First-principles data

Calculations on Nb6InGa [Pm-3] with HSE (remark: doubtful: it includes the strain energy of another functional's geometry) yield an energy of mixing from Nb3In and Nb3Ga in the Pm-3n structure of 13.20 meV/atom.